Calculated properties

Q: What does r²SCAN give for one N atom captured by the Al monovacancy in ruthenium monoaluminide (RuAl) (Pm-3m, No. 221) (N coordinated by 1 Al and 4 Ru, one Ru displaced from its lattice site onto the Al sublattice)?
A: The ħω_min of the three N normal modes (frozen host) is 57 meV, the N LVM energy (middle of 3 modes, fixed host) is 65 meV and the highest vibrational mode energy ħω of N (host atoms fixed) is 108 meV.

Task: estimate the ωB97X-D3(BJ) result for the transition state of the gas-phase silylation WH2Cp2 + SiH4 → WH2(SiH3)Cp + CpH (singlet path, step 1 of 2).
Answer: abs(ν_imag) 107 cm⁻¹, W–H bond length (additional bond between the reactants) 1.81 angstrom, Mayer bond order of the extra tungsten–hydrogen bond connecting the two reactant fragments 0.36 and q_Hirshfeld (first reactant fragment) 0.02 e

Task: estimate the PBE0-D3(BJ)//ωB97X-D3(BJ) result for the gas-phase dissociative ionization e⁻ + Ru(acac)2(CO)2 → Ru(acac)(CO)2⁺ + acac + 2 e⁻ (acac: acetylacetonato) (remark: not checked against measurements).
Answer: 0 K thermochemical threshold energy 10.60 eV

Q: What does CCSD(T)//PBE0-D3(BJ) give for the gas-phase reaction [Sn(OMe)2]2 → 2 Sn(OMe)2 (remark: not checked against measurements)?
A: The dissociation enthalpy (T = 298 K) is 171.6 kJ/mol.